Computed values

| Compound | System | Theory | Remark | Result |
|---|---|---|---|---|
| aqueous Ga-As scission with H3PO4 as the etching species (GaCl2(H2O)-AsH2 cluster for GaAs) | extra explicit waters: 3, etchant: 1 M, path: new group binds to the metal first | ωB97M-V/SMD//B3LYP-D4 | this method missed its lab check; the metal has fewer neighbors than in many solids, so may react far more easily than its film; the metal may hold too few waters; ωB97M-V's barriers on metals are below measured ones | gas-phase electronic energy component of the Gibbs free energy of activation at 25 °C 85.9 kJ mol⁻¹; solvation contribution to the Gibbs free energy of activation (implicit solvent, 25 °C) -25.2 kJ mol⁻¹; ΔZPE‡ at 25 °C -5.6 kJ mol⁻¹; thermal enthalpy term ΔH‡_therm of the Gibbs energy of activation at 25 °C -2.7 kJ mol⁻¹; entropy correction (-TΔS) to the Gibbs activation energy at 25 °C 5.9 kJ mol⁻¹ |
| EI fragmentation SnF2(OH) + e⁻ → [OH]⁺ + SnF2 + 2e⁻ (gas phase) | - | B2GP-PLYP-D3(BJ)//ωB97X-D3(BJ) | not checked against measurements | Eth (thermochemical, 0 K) 14.44 eV |